Calculated properties

Calculations on Si2O9P2 (space group C2/m, #12) with r²SCAN yield a volume of 14.1 A^3/atom. Calculations on RuUB4 (space group Cmmm, #65) with r²SCAN yield a volume of 10.2 A^3/atom.